Computed values

Br6 Lu1 Na3 (P2$_1$/c, #14) / HSE06 / theoretical E$_g$: 5.55 eV
Cu2SiSe3 (Cc) / HSE06 / theoretical E$_g$: 1.45 eV
Ba3P2 (R-3c) / HSE06 / theoretical E$_g$: 1.48 eV
Nd4CdS5F4 (P4/nmm) / PBEsol (remark: 4f levels left out) / theoretical E$_g$: 0.36 eV